Calculations on Sn2SSe (Pmc21) with r²SCAN+rVV10 (remark: doubtful: it includes the strain energy of another functional's geometry) yield a formation energy from the elements of -0.52 eV/atom.

With DFT-LDA, we obtain for rhombohedral ZnFeTe2 (R3m, #160) (remark: not the ground state) a net magnetization of 0.85 μB/atom.